Calculations on K2NaGaAs2 (Ibam) (-2% biaxial strain parallel to (001)) with PBE0@PBE yield a calculated band gap of 2.40 eV.